We ran rVV10 on dehydroxylated pyrophyllite (Al2Si4O11) (+1.5% biaxial strain in the (001) plane) and found that its frequency of the lowest Γ-point optical mode (negative values denote imaginary frequencies) is 89.73 cm-1.
We ran r²SCAN on hexagonal KBaSb (P63/mmc) and found that its elastic-constant Debye temperature T_D is 172.9 K.
When tetragonal PbO (I4/m) (+3.6% shear strain between [100] and [001]) is calculated with LDA, the strain energy is 0.532 meV per atom and the shearing stress is 0.228 GPa.
We ran vdW-DF2 on TaW4Ti (Cmm2) and found that its D(E) averaged from about 0.2 eV below to about 0.2 eV above E_F is 0.942 states/eV per atom.
We ran optB88-vdW on tetragonal SrFe2C2 (I4/mmm) and found that its heat of formation is -0.20 eV/atom.
We ran AM05 on tetragonal Hf3Ti3Fe4Ni2 (I4/mmm) (remark: doubtful: it includes the strain energy of another functional's geometry) and found that its excess enthalpy over a mechanical mixture of P4/mmm Hf3Fe2Ni and P4/mmm Ti3Fe2Ni is 19.67 meV per atom.
When CdZn2In2O6 (R3m) is calculated with r²SCAN+rVV10, the volume is 13.3 A^3/atom.
When tetragonal Ti2CuB2 (P4/mbm) is calculated with rMS-RPBEl, the volume is 10.8 A^3/atom.
When trigonal Pb2CdSe2Te (P-3m1) is calculated with r²SCAN-L (remark: doubtful), the conduction-band effective mass is 0.24 m_e.
We ran r²SCAN on rhombohedral MgCd2ZnO4 (R3m) (+1.8% shear strain between [0001] and [11-20]) and found that its strain energy is 0.187 meV per atom and its shearing stress is 0.240 GPa.
When monoclinic ordered ZnS0.25Se0.75 (Cm) (-1% biaxial strain in the (001) plane) is calculated with PBEsol, the calculated band gap E_g is 1.36 eV.
We ran AM05 on orthorhombic Ba2InAlO5 (Imma) and found that its conduction-band effective mass is 0.29 m_e.
We ran r²SCAN on monoclinic LuScIn4S8 (C2/m) (-2% biaxial strain in the (010) plane) and found that its volume is 23.5 A^3/atom.
We ran HSE06 on tetragonal CdLaCuGa2 (I-4m2) (remark: doubtful: it includes the strain energy of another functional's geometry) and found that its heat of formation is -0.48 eV/atom.
When Pb3FeNb2O9 (P-3m1) (on the lattice of Ba3FeNb2O9) is calculated with r²SCAN (remark: doubtful: a control may not isolate what it is meant to, or may not be quite as described), the frequency of the lowest Γ-point optical mode (negative values denote imaginary frequencies) is -403.2 cm-1.
When YFCl2 (P63/mmc) is calculated with vdW-DF3-opt1, the frequency of the lowest Γ-point optical mode (negative values denote imaginary frequencies) is 25.92 cm-1.